{"compound": "rock salt SnTe", "measured": "a = 6.33 Å, density 6.51 g/cm³ (NaCl structure)", "method": "DFT (PBEsol)", "lattice constant a [Å]": 6.289, "density [g/cm³]": 6.577, "mean distance to the nearest neighbour [Å]": 3.145}
{"compound": "ZrPtS4", "space_group": "P2/m", "system": "+3% uniaxial strain along [001], other dimensions held", "method": "PBE0@PBE", "calculated band gap [eV]": 1.9}
{"compound": "HfNb3N4", "space_group": "P-6m2", "method": "rVV10", "remark": "doubtful: it includes the strain energy of another functional's geometry", "energy of formation [eV/atom]": -1.3}
{"compound": "CdGa2Bi2", "space_group": "Cmmm", "method": "DFT (PBE)", "density of states within about 0.2 eV of the Fermi level [states/eV per atom]": 0.479}